HSE06 on r2SCAN geometries run on a-InGaZnO (In:Ga:Zn = 1:1:2), O atom (bonded to 1 In, 1 Ga and 1 Zn; 3.86 Å from the defect) at interstitial H (charge +1; as a hydroxyl; nearest metals Ga at 2.4 Å, Zn at 2.5 Å, Ga at 3.2 Å, In at 3.3 Å and In at 3.6 Å) (remark: such values missed their lab check; a learned potential made the glass) finished: quadrupole coupling C_Q of ¹⁷O = 5.38 MHz
r2SCAN with a full core hole run on a-In-Ga-O (cation ratio In:Ga = 3:1), O atom (neighbours In at 2.07 Å (which has 4 O), In at 2.15 Å (6 O), In at 2.20 Å (6 O); 2.83 Å from the defect) at an O vacancy (charge 0; the missing O was bonded to 2 In and 1 Ga; nearest metals Ga at 1.6 Å, In at 2.0 Å, In at 2.2 Å, Ga at 3.0 Å and In at 3.5 Å), 1 eV broadening, energy scale calibrated to ZnO's measured peak (remark: such values missed their lab check; a learned potential made the glass) finished: onset of the O K-edge absorption (where the cross-section reaches 0.25 Mb) = 531.04 eV, centroid of the O K-edge absorption (over 528 to 548 eV) = 538.14 eV, peak energy of the O K-edge absorption (1st of 3 peaks) = 532.8 eV, peak energy of the O K-edge absorption (2nd of 3 peaks) = 539.5 eV, peak energy of the O K-edge absorption (3rd of 3 peaks) = 543.9 eV
PBEsol run on Rh cluster with 4 atoms on Rh(111), unreacted with the surface (remark: the same calculation in r2SCAN+rVV10 missed its lab check; its magnetic state differs between methods) finished: energy of the heaped or upright form less the flat-lying form = 1.06 eV
r2SCAN+rVV10+SOC run on In adatom on free-standing monolayer h-BN (remark: the electrons may not be bound; the conduction band edge is a weakly bound state; such values missed their lab check) finished: transition level below conduction band (0/-1) = 0.29 eV
r2SCAN ΔSCF on r2SCAN+rVV10 geometries run on a-SiO2 (4.1 Si-CH3/nm²), C atom (in C2H4O2; bonded to 3 H and C) of reacted acetic acid (turned into C3H7O2 (with CH3 from the slab, on Si)), coverage 0.69 per nm² (remark: its lab check passed, but had no case like this; one small patch, and a learned potential made the glass; other products may be lower) finished: core-level C 1s binding energy (from the vacuum level of the adsorbate-free surface, calibrated to one measured line) = 289.59 eV
rev-vdW-DF2 run on SiH2SiH2_ads → 2 SiH2_ads on PtSi(011) (Si-term., b < a < c) finished: Si-Si distance in the transition state (breaking bond) = 3.57 Å, magnitude of the transition state's imaginary frequency (rigid slab) = 99 cm-1, net Bader charge on the adsorbate in the transition state = 0.71 e, zero-point correction to the forward barrier = -0.02 eV
HSE06 on r2SCAN geometries run on a-InGaZnO (In:Ga:Zn = 2:2:1), In atom (bonded to 6 O at 2.10 to 2.35 Å), defect-free, quenched sample 8 (remark: such values missed their lab check, which had only other elements; a learned potential made the glass) finished: quadrupole coupling C_Q of ¹¹⁵In = -139 MHz
ωB97X-D3(BJ) run on gaseous ZnF(NH2)⁻, doublet, anion of: amidofluorozinc finished: Hirshfeld charge on the Zn atom = -0.05 e, Hirshfeld charge on the F atom = -0.51 e, Hirshfeld charge on the amido ligand = -0.44 e, Hirshfeld spin population on the Zn atom = 0.82, Hirshfeld spin population on the F atom = 0.05, Hirshfeld spin population on the amido ligand = 0.13
DLPNO-CCSD(T)/CBS//B3LYP-D4 plus ωB97M-V/SMD solvation run on acid-hydrolytic rupture of the Si–N linkage of Si(NHSiH3)2(NH2)-NH2 (a molecular model of silicon nitride) by H3O⁺ in aqueous media, 3 further explicit waters, etchant at 1 mol/L, associative path (remark: this method missed its lab check) finished: Gibbs energy of the product complex relative to the separated reactants (25 °C) = -91.2 kJ/mol
PBE0-D3(BJ) run on gaseous AuMe(thf), thf: tetrahydrofuran finished: Au-C distance (centre to ligand) = 1.998 Å, Au-O distance (centre to ligand) = 2.212 Å, intrinsic atomic orbital charge on the central Au = 0.21 e, Bader charge on the central Au = 0.07 e
TASK run on near-interfacial H_i defect in the Al2O3-on-4H-SiC(0001) structure, 1.2 Å into the amorphous Al2O3 from interface 1, the Si face, (0001), of 4H-SiC against Al2O3, bonded to 1 O at charge +1, bonded to 2 Al at charge -1 (remark: one site in one model; the glass itself may hold the carrier; includes a wider rearrangement of the stack; its depth differs with its charge; the same calculation in HSE06 missed its lab check) finished: transition level above valence band of 4H-SiC (+1/-1) = 2.09 eV
r2SCAN-D4/SMD//B3LYP-D4 run on aqueous cleavage of the Ti-N bond of Ti(NH2)3-NHTi(NH2)3 (a cluster model of a nitrogen-rich nitride of Ti) by F⁻, 3 further explicit waters, etchant at 1 mol/L, a path on which the metal first binds the new group (remark: this method missed its lab check; no saddle was found, so a constrained structure stands in for it; includes the metal's uptake of water; the metal may hold too few waters; forms with a further bridge, which can be much lower, were left out) finished: Gibbs energy of the second transition state relative to the separated reactants (Ti-N breaks, 25 °C) = -273.7 kJ/mol
RPBE on rescaled rev-vdW-DF2 geometries run on subsurface interstitial H under the Si-terminated C54-TiSi2(111) surface, axes a < b < c, the most weakly bound atom of an adsorbed layer of 10.3 H atoms/nm² (7 per cell), with the others left on the surface, most stable site 2.15 to 4.3 Å deep (remark: the same calculation in rev-vdW-DF2 missed its lab check on pure metals; the clean surface is partly reconstructed; the layer reconstructs the surface, and other reconstructions may be lower) finished: energy relative to H on the surface = 0.59 eV
PBE0-D3(BJ) run on gas-phase reaction BEt3 + H2S → BEt2(SH) + C2H6 finished: magnitude of the transition state's imaginary frequency = 888 cm-1, S-H distance in the transition state (breaking bond) = 1.592 Å, B-C distance in the transition state (breaking bond) = 1.751 Å, C-H distance in the transition state (forming bond) = 1.467 Å, B-S distance in the transition state (forming bond) = 2.116 Å
RPBE ΔSCF on r2SCAN+rVV10 geometries run on uncovered (0001) face of ruthenium, Ta atom (in C8H24N4Ta; bonded to 4 N, and to 3 Ru of the surface) of the adsorbed product of the step Ta(NMe2)5 → Ta(NMe2)4* + NMe2*, coverage 0.99 per nm² (remark: its lab check passed, but had no case like this; its calibration, in a metal, may not carry over; the product may have lower forms; less sure for a transition metal in a compound) finished: core-level Ta 4f7/2 binding energy (from the Fermi level, calibrated to one measured line) = 23.76 eV
scalar-relativistic r2SCAN run on isolated system of one neutral carbon atom and one neutral chlorine atom, lowest electronic state found, head-on collision, by centre-of-mass energy (remark: not checked against measurements) finished: distance of closest approach (at 1000 eV) = 0.3079 Å, distance of closest approach (at 3000 eV) = 0.1785 Å
HSE06 run on beta-silicon nitride (P6_3/m), O interstitial defect (O(i)), charge +1, spin 1/2, about C1 symmetry, nucleus: N with 3 Si at 1.75 Å, 2.72 Å from the atom with the most spin finished: net p spin on the atom (in its PAW sphere) = 0.046 electrons
scalar-relativistic r2SCAN run on isolated system of one neutral magnesium atom and one neutral rubidium atom, lowest electronic state found finished: highest occupied orbital energy (1.1 Å apart) = -2.58 eV, highest occupied orbital energy (1.2 Å apart) = -2.42 eV, highest occupied orbital energy (1.3 Å apart) = -2.35 eV, highest occupied orbital energy (1.4 Å apart) = -2.33 eV, highest occupied orbital energy (1.5 Å apart) = -2.35 eV, highest occupied orbital energy (1.6 Å apart) = -2.37 eV
PBEsol run on C-doped polar orthorhombic HfO2 (Pca2₁) with C on 3.12% of cation sites, stress-free, one quasi-random Hf31CO64 cell (remark: not checked against measurements) finished: lattice constant a = 5.227 Å, lattice constant b = 5.024 Å, lattice constant c = 5.045 Å
r2SCAN+rVV10//rev-vdW-DF2 run on MoBr4 adsorbed on N-precovered Mo(110) with 8.0 N atoms per nm², 1.12 nm² cell (remark: the same calculation in rev-vdW-DF2 missed its lab check on clean surfaces; the layer rearranges into a higher form than its reference, and a lower one may exist; an adsorbed state may be short-lived; it may split as it lands) finished: adsorption energy (negative if bound) = -3.53 eV, change in adsorption energy from the clean surface (positive if weaker) = 3.10 eV
r2SCAN run on a-InGaZnO (In:Ga:Zn = 4:2:3), In atom (neighbours O at 2.10, 2.13, 2.14, 2.28 and 2.37 Å; H at 1.91 Å; nearest metal Ga at 3.04 Å; 1.91 Å from the defect) at an O vacancy holding one H (charge -1; as H on metal; the missing O was bonded to 3 In and 1 Zn; nearest metals In at 2.2 Å, In at 2.2 Å, Zn at 2.3 Å, In at 2.3 Å and Ga at 3.2 Å) (remark: such values missed their lab check, which had only other elements; a learned potential made the glass; it may ionize in a larger cell; metals trap two of the electrons, and in HSE06 such forms are almost never as stable as charge +1) finished: quadrupole coupling C_Q of ¹¹⁵In = 185 MHz, field-gradient asymmetry η = 0.50
r2SCAN+rVV10 run on bare Co(0001), reaction Mo(MeCp)(CO)2(NO) → O* + C8H7MoNO2* (Mo(MeCp)(CO)2(NO) = dicarbonyl(methylcyclopentadienyl)(nitrosyl)molybdenum), 0.84 nm² cell (remark: other bonds change too) finished: N-O distance at the transition state (a bond that the reaction breaks) = 1.63 Å, lower bound on the transition state's imaginary frequency = 525 cm-1, zero-point correction to the transition-state energy (relative to the separated reactants) = -0.14 eV
r2SCAN+rVV10 run on antiparallel bilayer of GaS with its upper layer shifted 5/6 of the cell's long diagonal from AbbA AccA stacking, sites lettered from the bottom, anions in capitals, AbbA BaaB is at 1/3 (remark: not checked against measurements) finished: energy relative to AbbA BaaB stacking = 40.71 meV per unit cell, interlayer spacing between the facing atomic planes = 3.541 Å
PBE0-D3(BJ) run on gaseous VFCl3 finished: dipole moment = 0.35 D, HOMO energy = -8.22 eV, computed HOMO-LUMO gap = 3.45 eV, zero-point energy = 17.0 kJ/mol, standard entropy at 298 K = 367 J/(mol K), harmonic wavenumber of the strongest infrared band = 781 cm-1
binary-encounter-Bethe (BEB) theory on Hartree-Fock orbitals with an ωB97M-V threshold run on gaseous MoH3, name: molybdenum trihydride (remark: not checked against measurements; Hartree-Fock's electronic state may differ from DFT's) finished: electron-impact ionization rate coefficient (Maxwellian electrons, kT = 2 eV) = 2.7e-16 m³/s, electron-impact ionization rate coefficient (Maxwellian electrons, kT = 3 eV) = 2.1e-15 m³/s, electron-impact ionization rate coefficient (Maxwellian electrons, kT = 5 eV) = 1.2e-14 m³/s, electron-impact ionization rate coefficient (Maxwellian electrons, kT = 10 eV) = 5.7e-14 m³/s
optB86b-vdW run on 2L α-In2Se3 (tetrahedral sides inward, AcBbA/BcCaB → AcBbA/CaAbC sliding), at -1% biaxial strain, sites lettered from the bottom, anions in capitals (remark: the same calculation in r2SCAN+rVV10 missed its lab check; a layer's own planes slip at some shifts, so it may keep its form only by symmetry; sensitive to the choice of valence shells) finished: width of a shear domain wall (Frenkel-Kontorova model) = 3.49 nm
rev-vdW-DF2 run on clean 2×1-reconstructed Si(001) surface, band of the rock of SiH2 bonded to Si (mixed with the wag of SiH2 bonded to Si; one mode per cell) at the reacting site after the step Si2H6(g) → Si2H5* + H* (at the two atoms of one dimer (bare Si and bare Si)), 2.4 nm² cell (remark: the product may have lower forms) finished: harmonic wavenumber = 495 cm-1
HSE06 run on wurtzite Ga0.75Sc0.25N with Lu on 2.08% of the cation sites, stress-free, one quasi-random Ga35Sc12LuN48 cell (remark: the same calculation in r2SCAN+rVV10 missed its lab check) finished: optical permittivity perpendicular to c = 5.33, optical permittivity along c = 5.46
r2SCAN+rVV10 run on amorphous Si2N2O, one Ar atom, at one cell's bottleneck, in a ring of 5 Si, 4 N and 1 O atoms, centred 1.82 Å from the nearest atom of the undisturbed glass, closest contact Ar to O 2.37 Å, at the transition state (remark: a learned potential made the glass) finished: Bader charge of Ar = -0.07 e, largest displacement of an atom of the glass = 0.57 Å, strain energy of the glass = 1.88 eV
HISS run on hydrogen interstitial (H_i) in amorphous In-Zn oxide with In:Zn = 1:2, 156-atom sample no. 4 (remark: a learned potential made the glass; not checked against measurements) finished: transition level below conduction band (+1/-1, between each charge's most stable site, counting only the hydride at -1) = -0.84 eV, transition level below conduction band (+1/-1, between each charge's most stable site) = -0.59 eV
HSE06 run on 4H-silicon carbide (P6_3mc), vacancy–vacancy defect pair (VSi–VC), on the hexagonal site of Si and the quasi-cubic site of C, net spin 1 μB at charge +1 and 2 μB at charge 0 (remark: the spin is unsure; may be a broken-symmetry spin state) finished: transition level above valence band (+1/0) = 1.04 eV, transition level below conduction band (+1/0) = 2.11 eV
transition-state theory on r2SCAN+rVV10 run on TiN (100), bare, reaction RuO4 → RuO3* + O* at a full inhibitor layer of HCOOH (bound by HCOOH → CHO2* + ½ H2; 5.6 per nm²), 1.78 nm² cell, gas at 10 Pa (remark: not checked against measurements; a product has no bond to the surface, and might desorb; its electronic state is in doubt; the adsorbed precursor is ionized, so this holds only at about one per cell; the product can fall back, so it assumes a further step that takes 1 s; with estimated vibrations) finished: log10 of the net rate per site in s⁻¹, ignoring competing reactions (150 °C) = -10.2, log10 of the net rate per site in s⁻¹, ignoring competing reactions (250 °C) = -10.7, log10 of the net rate per site in s⁻¹, ignoring competing reactions (350 °C) = -11.0